Calculated properties

C8H18N8O4S2 (P21/c) | r2SCAN+rVV10 | shortest H–N distance: 1.02 Å | shortest C–H distance: 1.09 Å | shortest C–O distance: 1.25 Å | shortest C–N distance: 1.32 Å | shortest C–S distance: 1.68 Å
C9H16O5Si2 (C2/c) | r2SCAN+rVV10 | shortest H–C distance: 1.08 Å | shortest C–O distance: 1.44 Å | d_NN(C–C): 1.50 Å | shortest Si–O distance: 1.63 Å
HfCu2As2 (P-3m1) | r²SCAN | shortest Cu–As distance: 2.40 Å | shortest Hf–As distance: 2.74 Å
CaPt3Ge2 (C2/m) | r²SCAN | shortest Pt–Ge distance: 2.42 Å | shortest Ca–Ge distance: 3.07 Å | shortest Ca–Pt distance: 3.13 Å